Calculated properties

YGaF$_{6}$ (space group Fm-3m)
functional: PBEsol
average electron effective mass: 0.61 m_e